Computed values

compound  symmetry  system  method  remark  magnetic moment [μB/atom]
MoReS₃Se  #156  2 GPa  LDA  -  0.00
MoFeIrGe  F-43m  -  r²SCAN  not the ground state  0.77
CoNi7  Fm-3m  -0.5% biaxial strain in the (001) plane  LDA  -  0.73
Fe₂S₃N  #6  -  r²SCAN  -  0.16